{"compound": "BiSb₃Se₄Te₂", "space_group": "No. 8", "method": "rVV10", "polycrystalline shear modulus in the Voigt-Reuss-Hill approximation [GPa]": 20.96, "Young's modulus (Voigt–Reuss–Hill average) [GPa]": 52.62, "Poisson's ratio (Hill)": 0.256}
{"compound": "La5Ag4Cu", "space_group": "P4/mmm", "system": "(101) surface, 3.6 Å film", "method": "DFT (PBEsol)", "work function Φ [eV]": 3.35}
{"compound": "Ge₄Sn₂SeTe₅", "space_group": "No. 8", "method": "DFT (PBEsol)", "volume per atom [Å³ per atom]": 27.1}
{"compound": "SrBe₂N₂", "space_group": "No. 140", "system": "(100) face, slab thickness = 5.6 Å", "method": "hybrid DFT (HSE06)", "E_vac − E_CBM [eV]": 2.44}
{"compound": "Hf₆CN₂", "space_group": "No. 162", "system": "(112̄0) face, slab thickness = 5.6 Å", "method": "rev-vdW-DF2", "mean density of states in a window of roughly ±0.2 eV centred on EF [states/eV per atom]": 1.111}
{"compound": "wolframite-type iron orthovanadate", "system": "(001) face, slab thickness = 4.8 Å", "method": "DFT (PBEsol)", "remark": "not the ground state", "surface energy per unit area [J m-2]": 0.57}
{"compound": "MgCd₃Se₂Te₂", "space_group": "No. 156", "system": "V_Mg (q = 0) (next to 3 Se and 1 Te), simulation box of 48 atoms", "method": "r2SCAN+D3(BJ)-ATM", "remark": "doubtful: the moment doesn't fit the electron count, so bands are partly filled on this k-mesh", "net spin magnetization integrated over the cell [μB]": 1.116, "maximum local spin moment [μB]": 0.166}
{"compound": "ZrTiPt₂Si₂", "space_group": "No. 160", "method": "DFT (PBEsol)", "Debye characteristic temperature from elastic data [K]": 352.7}
{"compound": "SrPtIn", "space_group": "P213", "method": "DFT (PBEsol)", "mean density of states in a window of roughly ±0.4 eV centred on EF [states/eV per atom]": 0.496, "polycrystalline shear modulus in the Voigt-Reuss-Hill approximation [GPa]": 12.90, "Young's modulus (Voigt–Reuss–Hill average) [GPa]": 35.74, "C11 [GPa]": 71.21, "C12 [GPa]": 42.68, "C44 [GPa]": 12.06}
{"compound": "VRh₆Ga", "space_group": "No. 123", "method": "optB88-vdW", "mean density of states in a window of roughly ±0.4 eV centred on EF [states/eV per atom]": 0.888}
{"compound": "MnP-type platinum monosilicide", "system": "(001) face, slab thickness = 8.9 Å", "method": "DFT (r2SCAN)", "mean density of states in a window of roughly ±0.2 eV centred on EF [states/eV per atom]": 0.345}
{"compound": "rock-salt lutetium monosulfide", "space_group": "No. 225", "method": "SCAN+rVV10", "mean density of states in a window of roughly ±0.4 eV centred on EF [states/eV per atom]": 0.373}